DFT results

crystal  space group  theory  exfoliation energy (E_exf) [meV Å⁻²]  exfoliation energy per unit area without the van der Waals term [meV Å⁻²]
FeOCl  Pmmn, No. 59  r²SCAN+U+rVV10  14.5  2.4